vdW-DF2 run on CsRb2TcO4 (I-42m) finished: effective mass of electrons = 1.12 m_e
N12 run on MgPbS2 (R-3m) finished: effective mass of electrons = 0.32 m_e
MS2 run on SrV2O6 (C2/m) (remark: doubtful) finished: effective mass of electrons = 1.72 m_e
DFT (r2SCAN) run on Ca2Bi2TeSe3Br2 (Cm) finished: effective mass of electrons = 0.30 m_e
N12 run on Rb4KI5 (I4/mmm) finished: effective mass of electrons = 0.35 m_e
DFT (r2SCAN) run on GaAlTe3 (Cc) finished: effective mass of electrons = 0.24 m_e
LAK run on YNbN2O (Pmc21) (remark: doubtful) finished: effective mass of electrons = 1.19 m_e
rev-vdW-DF2 run on GeS2 (P4_2/nmc) finished: effective mass of electrons = 0.21 m_e
DFT (LDA) run on Sb6STe8 (Cm) finished: effective mass of electrons = 0.18 m_e
DFT (r2SCAN) run on Ba4SrPbCa2Se6S2 (P1) finished: effective mass of electrons = 0.46 m_e
rVV10 run on SbAt3 (R-3), two-dimensional crystal, 3-layer finished: effective mass of electrons = 0.20 m_e
DFT (r2SCAN) run on HgAlGaTe2Se2 (P1) finished: effective mass of electrons = 0.16 m_e
hybrid DFT (HSE06) run on Ag4ZnCdSi2S4Se4 (P1) finished: effective mass of electrons = 0.19 m_e
r²SCAN+SOC run on Pb2Cd2S3Te (Cm) finished: effective mass of electrons = 0.28 m_e
DFT (LDA) run on ScSeCl (Pmmn) (remark: doubtful) finished: effective mass of electrons = 0.78 m_e
PBEsol+D3(BJ) run on andalusite-type Al2GeO5 finished: effective mass of electrons = 0.40 m_e
DFT (PBEsol) run on Y2Sc4AlIn3N10 (C2) (remark: doubtful) finished: effective mass of electrons = 0.58 m_e
DFT (PBEsol) run on AgAu3Hg4Se2S2 (P1) finished: effective mass of electrons = 0.21 m_e
LAK run on FrAt (Pm-3m) finished: effective mass of electrons = 0.20 m_e
DFT (r2SCAN) run on Sn2GeN4 (Imma) finished: effective mass of electrons = 0.13 m_e
DFT (r2SCAN) run on Hg2SrZnO4 (P2/m) finished: effective mass of electrons = 0.49 m_e
DFT (r2SCAN) run on Rb2TiBr2Cl4 (I4/mmm) (remark: doubtful) finished: effective mass of electrons = 2.40 m_e
N12 run on AgCuAl2Te4 (I-42m) finished: effective mass of electrons = 0.10 m_e
DFT (PBEsol) run on Ag2AlGaTe4 (P2_1) finished: effective mass of electrons = 0.09 m_e
DFT (PBEsol) run on KNaLi4Ag2I8 (Cm) finished: effective mass of electrons = 0.33 m_e
DFT (PBEsol) run on Cu2Al2TeSeS2 (P1) finished: effective mass of electrons = 0.17 m_e
DFT (PBEsol) run on Ba2Cd2SeS3O16 (P1) finished: effective mass of electrons = 0.70 m_e
HSE06+D3(BJ) run on LaAt3 (Cmcm), sheet, 2 layers finished: effective mass of electrons = 0.79 m_e
vdW-DF-C09 run on NaAgZnCdIn2S6 (Pm) finished: effective mass of electrons = 0.15 m_e
SCAN run on KRbSn2S3 (R-3m) finished: effective mass of electrons = 0.27 m_e
DFT (r2SCAN) run on K3RbCdP2 (R3m) finished: effective mass of electrons = 0.29 m_e
AM05 run on FeOs3In12 (Amm2) (remark: doubtful: the gap is so narrow that the bands may be inverted) finished: effective mass of electrons = 0.83 m_e